Calculated properties

Within TPSS, Sb<sub>Se</sub> (next to 3 Mo) in MoWS<sub>2</sub>Se<sub>2</sub> (space group P3m1, #156) (1 in 8) (remark: doubtful: the moment doesn't fit the electron count, so bands are partly filled on this k-mesh) is found to have a net spin moment of the cell of 0.807 μB and a largest spin moment on one atom of 0.106 μB.

Within HISS, a neutral I vacancy (site 2 of 2) in I (space group P2/c) (32-atom cell) is found to have a net spin moment of the cell of 1 μB and a largest spin moment on one atom of 0.231 μB.

Within DFT (r2SCAN), V<sub>Ta</sub><sup>×</sup> in TaAgO<sub>3</sub> (space group R-3c, #167) (40-atom cell) is found to have a net spin moment of the cell of 1 μB and a largest spin moment on one atom of 0.365 μB.

Within mBJ, Ge<sub>i</sub><sup>×</sup> in Mg<sub>8</sub>SiGe<sub>3</sub> (space group Pm-3m, #221) (24-atom cell) is found to have a net spin moment of the cell of 0.000 μB and a largest spin moment on one atom of 0.000 μB.